Computed values

| Formula | Space group | System | Method | Remark | Log10 of the vacancies per host atom needed to trap half of the N (100 °C) | Log10 of the vacancies per host atom needed to trap half of the N (400 °C) | Log10 of the vacancies per host atom needed to trap half of the N (800 °C) |
|---|---|---|---|---|---|---|---|
| niobium carbide (NbC) | No. 225 | nitrogen trapped by the niobium vacancy | r2SCAN+rVV10 on rescaled r2SCAN geometries | not checked against measurements | -51.6 | -28.7 | -18.1 |